Simulation summary

rutile SnO2 (P42/mnm), Pt on Sn's site, charge +1, spin 1/2, about D2h symmetry, nucleus: Sn with 6 O at 2.05 to 2.16 Å, 3.73 Å from the atom with the most spin, mean of 4 alike | hybrid DFT (HSE06) (remark: the isotropic part lacks core polarization) | isotropic ¹¹⁹Sn hyperfine coupling a 41.7 MHz | axial ¹¹⁹Sn hyperfine coupling b (A∥ = a + 2b) 1.59 MHz
monoclinic HfO2 (P21/c), C on O's site next to Sn on Hf's site, charge +1, spin 1/2, on the O site with 3 Hf at a mean 2.08 Å, about C1 symmetry, nucleus: Sn with 5 O at 2.06 to 2.19 Å and 1 C at 2.14 Å, part of the defect, 2.14 Å from the atom with the most spin | r2SCAN on HSE06 geometries (remark: this charge is never the stable one; the isotropic part lacks core polarization) | isotropic ¹¹⁹Sn hyperfine coupling a 780 MHz | axial ¹¹⁹Sn hyperfine coupling b (A∥ = a + 2b) 10.7 MHz